Compound  Space group  Case  Method  Remark  Result
amorphous In-Ga-Zn oxide (In:Ga:Zn = 1:2:1)  -  Zn atom (bonded to 4 O; 3.88 Å from the defect) at an O vacancy (charge 0; the missing O was bonded to 2 Ga and 2 Zn; nearest metals Ga at 1.3 Å, Zn at 1.8 Å, Zn at 2.0 Å, Ga at 2.4 Å and Ga at 3.2 Å)  DFT-r2SCAN  such values missed their lab check; a learned potential made the glass; includes a lasting rearrangement of the glass  ⁶⁷Zn quadrupole coupling constant (C_Q) 38.2 MHz; quadrupolar asymmetry parameter ηQ 0.23
substrate-free ZrO2 film 6 cation layers thick, cut parallel to the (010) plane of the non-polar Pbcn crystal  -  planes indexed using lattice constants 5.0, 5.6, 5.2 Å, after adsorption of 2 H2O on each face of the 26 Å² cell  r2SCAN+rVV10  not checked against measurements; the Pbcn crystal isn't quite a minimum; it may have no barrier to the lower form; only metastable  excess energy over the bulk monoclinic (P21/c) polymorph and free H2O molecules at 0 K 133.2 meV per cation; E − E_min (E_min: lowest energy found for this film) 127 meV per cation
TiTaN2  I41/amd, no. 141  In replacing Ta, ordered alloy  DFT-r2SCAN  -  partial charge on indium from Bader analysis 1.75 e; In magnetic moment 0 μB; relaxation volume 5.3 Å^3; shortest In-N interatomic distance 2.20 angstrom
gaseous BH3(PMe3)  -  name: trihydrido(trimethylphosphine)boron  binary-encounter-Bethe (BEB) theory on G0W0 levels//ωB97X-D3(BJ)  not checked against measurements  electron ionization (EI) cross-section peak energy 68 eV
Zn at the Σ5 (210)[001] symmetric tilt grain boundary in bcc W  -  one solute atom per 0.90 nm²  RPBE  the same calculation in r2SCAN missed its lab check  solute segregation energy to the lowest-energy site from a substitutional site in bulk W (negative if bound) -1.08 eV
(0001)-oriented beta-Si3N4 with surface concentrations of 6.0 NH2/nm2 and 6.0 NH/nm2  -  reaction N-Ti(NMe2)3* + N2H4 → N-Ti(NMe2)2(NHNH2)* + HNMe2 (co-reactant's ligand exchange; following N-H* + Ti(NMe2)4 → N-Ti(NMe2)3* + HNMe2; the grafted Ti is bonded to one NH of the surface), computational cell spanning 1.50 nm^2  r2SCAN+rVV10  -  length of the newly formed Ti–N bond in the product 1.91 angstrom
(2×1)-reconstructed Si(100) surface with each dimer atom capped by one Cl  -  Cl atom (in AlCl2; bonded to Al; one of 2 alike) of reacted AlMeCl2 (split into AlCl3 (with Cl from the slab, with no bond to the surface) and CH3 (on Si)), at a coverage of 0.85/nm²  r2SCAN ΔSCF on r2SCAN+rVV10 geometries  not checked against measurements; other products may be lower  core-level Cl 2p3/2 binding-energy shift (relative to Cl bonded to Al in gaseous AlMeCl2) -0.96 eV; initial-state part of the Cl 2p3/2 shift (relative to Cl bonded to Al in gaseous AlMeCl2) 0.19 eV; final-state (screening) part of the Cl 2p3/2 shift (relative to Cl bonded to Al in gaseous AlMeCl2) -1.15 eV
Co diffusion along the coincidence interface of Ru(0001) with Si-terminated 3C-SiC(111)  -  4:3 heterointerface supercell, azimuthal angle 30°, misfit strain of 1.4% and 1.4% accommodated in SiC  RPBE  the same calculation in r2SCAN missed its lab check; an idealized interface  migration barrier of the Co_Ru–V_Ru complex in the [2-1-10] direction 1.56 eV; migration barrier of the Co_Ru–V_Ru complex in the [01-10] direction 1.56 eV; Co interstitial/interstitialcy migration energy, [2-1-10] direction 1.00 eV; Co interstitial/interstitialcy migration energy, [01-10] direction 1.00 eV
pristine Ru(0001)  -  band of the C-O stretch of O bonded to C and Cu (one mode per cell) at the reacting site after the step Cu(acac)2 → Cu(acac)* + acac*, slab model with a cell area of 1.0 nm²  r2SCAN+rVV10  the product may have lower forms  bond length averaged over the stretching bonds 1.262 angstrom; Cartesian force constant of the bonded pair projected onto the bond axis 44.1 eV/Å²; proportion of the band due to the named motion 67 %
rutile SnO2  P42/mnm, no. 136  Ga replacing Sn paired with N replacing O, charge -1, spin 1/2, about C2v symmetry, nucleus: O with 2 Sn at 2.03 to 2.04 Å and 1 Ga at 2.04 Å, 2.85 Å from the atom with the most spin, mean of 4 alike  DFT-HSE06  -  isotropic hyperfine interaction with the oxygen-17 nucleus -1.37 MHz; anisotropic ¹⁷O hyperfine coupling constant b (A∥ = a + 2b) -1.81 MHz; electric quadrupole interaction constant eQV_zz/h of O-17 6.40 MHz; electric field gradient asymmetry parameter 0.37; site spin magnetisation (Voronoi-cell integration) 0.008 electrons; p-projected spin magnetization within the atom's PAW sphere 0.007 electrons
GaP  F-43m  interstitial Li at the Ga core of the 90° Shockley partial, Burgers vector 1/6⟨112⟩, line along ⟨110⟩, glide plane (111), core structure: glide set, with the double-period reconstruction, one defect per 15.4 Å of line  DFT-r2SCAN  this method missed its lab check in Si; includes the potential of a charged line, which depends on the cell  binding energy to the dislocation in charge state +1 (positive = attractive) 0.69 eV
the aqueous cleavage of the Si-O bond of Si(OSiH3)F2-OSiH3 (a cluster model of SiO2) by OH⁻  -  4 further explicit waters, etchant at 1 mol/L, associative path  ωB97M-V/SMD//B3LYP-D4  this method missed its lab check  gas-phase electronic contribution to the activation free energy at 25 °C 46.1 kJ mol⁻¹; continuum solvation contribution to the Gibbs energy of activation at 25 °C 26.2 kJ mol⁻¹; ZPE correction to the activation free energy at 25 °C -5.8 kJ mol⁻¹; thermal enthalpy contribution to ΔG‡ at 25 °C -1.9 kJ mol⁻¹; activation entropy term −TΔS‡ at 25 °C 3.0 kJ mol⁻¹
crystalline germanium (Fd-3m) doped to 1.4×10²¹ cm⁻³ with substitutional magnesium (3.12 atomic percent)  -  periodic arrangement of neutral dopant atoms, undoped bulk r2SCAN cell dimensions, without spin-orbit coupling, E_CBM evaluated at L  DFT-r2SCAN  not checked against measurements  doping-induced valence band edge shift (aligned at the host cores) 0.324 eV; remaining spectral weight at the top of the valence band 82 %; proportion of the VBM wavefunction residing on Mg 1.8 %; ΔEC on doping (host-core aligned) 0.145 eV; fraction of spectral weight preserved at the conduction band edge 83 %; magnesium character of the conduction band edge 0.3 %
ZnO  -  N replacing O paired with Na replacing Zn, charge -1, spin 1/2, about C3v symmetry, nucleus: Zn with 4 O at 1.97 to 2.00 Å, 2.89 Å from the atom with the most spin  r2SCAN on HSE06 geometries  -  CQ(⁶⁷Zn) 5.92 MHz; site spin magnetisation (Voronoi-cell integration) 0.004 electrons
cubic Y2O3  Ia-3, no. 206  Si replacing Y paired with Zr replacing Y, charge 0, C1 symmetry, local vibrational mode: the 2nd highest of 3, mainly a stretch of O-Si  HSE06 at r2SCAN's lattice  its lab check passed, but had no case like this  vibrational frequency in the harmonic approximation 760 cm^-1
a-GaZnO (Ga:Zn = 1:2)  -  Zn atom (bonded to 4 O; 2.87 Å from the defect) at interstitial H (charge -1; as H on metal; nearest metals Ga at 1.7 Å, Zn at 1.7 Å, Ga at 2.6 Å, Zn at 2.9 Å and Zn at 3.3 Å)  DFT-r2SCAN  not checked against measurements; a learned potential made the glass; usually not the lowest form at this charge; without the cell's charged background, about 0.2 eV higher per unit of positive charge; with the core hole its sign may differ  Zn 1s binding energy shift without final-state effects, relative to the Zn average in the defect-free film -0.12 eV; initial-state Zn 1s core-level shift (CLS) from the same atom's binding energy in the pristine structure -0.01 eV